{"formula": "amorphous Si3N4 with 4.3 NH2 and 4.3 NH per nm²", "case": "surface Si atom (bonded to 4 N, and to N of the adsorbate; 1.7 Å below the adsorbate-free surface's top heavy atom) beside intact adsorbed pyridine, coverage 0.86 per nm²", "xc": "r2SCAN ΔSCF on r2SCAN+rVV10 geometries", "remark": "its lab check passed, but had no case like this; one small patch, and a learned potential made the glass; the surface is metastable, as it has a lower form", "core-level Si 2p3/2 binding energy (from the vacuum level of the adsorbate-free surface, calibrated to one measured line) [eV]": 105.42, "core-level Si 2p3/2 binding-energy shift (relative to the substrate's own line) [eV]": 0.18, "initial-state part of the Si 2p3/2 shift (relative to the substrate's own line) [eV]": 0.24, "final-state (screening) part of the Si 2p3/2 shift (relative to the substrate's own line) [eV]": -0.06}
{"formula": "clean NiSi(010) (Pnma setting, b the shortest axis)", "case": "Si atom (in H7NSi3; bonded to 2 H and N, and to Ni of the surface) of reacted trisilylamine (split into H7NSi3 (on Ni and Si), H (on Si) and H (on Ni)), coverage 0.89 × 10¹⁴ cm⁻²", "xc": "RPBE ΔSCF on r2SCAN+rVV10 geometries", "remark": "its lab check passed, but had no case like this; the thin slab distorts; the surface is metastable, as it has a lower form; other products may be lower", "core-level Si 2p3/2 binding energy (from the Fermi level, calibrated to one measured line) [eV]": 100.36, "core-level Si 2p3/2 binding-energy shift (relative to the substrate's own line) [eV]": 0.68}
{"formula": "(OH + H)/Si(100)-(2×1) (one pair per dimer, all OH on one side of the row)", "case": "surface Si atom (bonded to O and 2 Si, and to C of the adsorbate; 1.4 Å below the adsorbate-free surface's top heavy atom) beside reacted CO (inserted into a surface Si-Si bond), coverage 0.85 × 10¹⁴ cm⁻²", "xc": "HSE06 ΔSCF on r2SCAN+rVV10 geometries", "remark": "other products may be lower", "core-level Si 2p3/2 binding energy (from the vacuum level of the adsorbate-free surface, calibrated to one measured line) [eV]": 104.61, "core-level Si 2p3/2 binding-energy shift (relative to the substrate's own line) [eV]": 0.93}
{"formula": "pristine ruthenium (0001) substrate", "case": "Si atom (bonded to F and 3 C) of intact adsorbed SiMe3F, coverage 0.99 × 10¹⁴ cm⁻²", "xc": "r2SCAN ΔSCF on r2SCAN+rVV10 geometries", "remark": "its lab check passed, but had no case like this; at best metastable, as a reacted form is lower; the hole is probably overscreened in this small cell", "core-level Si 2p3/2 binding energy (from the Fermi level, calibrated to one measured line) [eV]": 101.56}
{"formula": "surface of dried amorphous SiO2, with exposed Si atoms under strain and 1.4 free OH per square nanometre", "case": "surface Si atom (bonded to 3 O, and to C of the adsorbate; 1.3 Å below the adsorbate-free surface's top heavy atom) beside reacted hexafluorobutadiene (inserted into a surface Si-O bond), coverage 0.69 × 10¹⁴ cm⁻²", "xc": "PBEsol ΔSCF on r2SCAN+rVV10 geometries", "remark": "its lab check passed, but had no case like this; one small patch, and a learned potential made the glass; the surface is metastable, as it has a lower form; other products may be lower", "core-level Si 2p3/2 binding energy (from the vacuum level of the adsorbate-free surface, calibrated to one measured line) [eV]": 108.43, "core-level Si 2p3/2 binding-energy shift (relative to the substrate's own line) [eV]": -0.14}
{"formula": "CoSi2(111) without adsorbates, its outer trilayer consisting of one Co plane between two Si planes", "case": "surface Si atom (bonded to 3 Co and 2 Si, and to S of the adsorbate; level with the adsorbate-free surface's top heavy atom) beside intact adsorbed COS, coverage 0.91 × 10¹⁴ cm⁻²", "xc": "PBEsol ΔSCF on r2SCAN+rVV10 geometries", "remark": "its lab check passed, but had no case like this; at best metastable, as a reacted form is lower", "core-level Si 2p3/2 binding energy (from the Fermi level, calibrated to one measured line) [eV]": 99.64, "core-level Si 2p3/2 binding-energy shift (relative to the substrate's own line) [eV]": 0.06}
{"formula": "H:Si0.5Ge0.5(100)-(2×1) with both atoms of every dimer singly H-terminated", "case": "surface Si atom (bonded to Si and 2 Ge, and to Mo of the adsorbate; 0.1 Å below the adsorbate-free surface's top heavy atom) beside the adsorbed product of the step Si-H* + MoO2Cl2 → Si-MoO2Cl* + HCl, coverage 0.82 × 10¹⁴ cm⁻²", "xc": "r2SCAN ΔSCF on r2SCAN+rVV10 geometries", "remark": "its lab check passed, but had no case like this; one random arrangement of the alloy; the product may have lower forms", "core-level Si 2p3/2 binding energy (from the vacuum level of the adsorbate-free surface, calibrated to one measured line) [eV]": 103.91, "core-level Si 2p3/2 binding-energy shift (relative to the substrate's own line) [eV]": -0.04, "initial-state part of the Si 2p3/2 shift (relative to the substrate's own line) [eV]": -0.09, "final-state (screening) part of the Si 2p3/2 shift (relative to the substrate's own line) [eV]": 0.05}
{"formula": "bare TiSi2 (001) substrate (C54 phase)", "case": "surface Si atom (bonded to 2 Si and 4 Ti, and to Ga of the adsorbate; 0.1 Å below the adsorbate-free surface's top heavy atom) beside intact adsorbed GaMe3, coverage 0.64 × 10¹⁴ cm⁻²", "xc": "PBEsol ΔSCF on r2SCAN+rVV10 geometries", "remark": "its lab check passed, but had no case like this; the thin slab distorts; the surface is metastable, as it has a lower form; at best metastable, as a reacted form is lower", "core-level Si 2p3/2 binding energy (from the Fermi level, calibrated to one measured line) [eV]": 99.15, "core-level Si 2p3/2 binding-energy shift (relative to the substrate's own line) [eV]": -0.01}